O12SeW3 [P4, no. 75] was studied in PBEsol, where its volume per atom equals 12.6 Å³ per atom. O5VW [Pmm2, no. 25] was studied in PBE, where its volume per atom equals 12.9 Å³ per atom. As2Ga4PSb [Pm, no. 6] (-1.5% isotropic strain within the (100) plane) was studied in r2SCAN, where its volume per atom equals 23.0 Å³ per atom. Within SevenNet-l3i5 (machine-learned potential), YSc2In2N5 [Cmmm] is found to have a volume per atom of 12.9 Å³ per atom.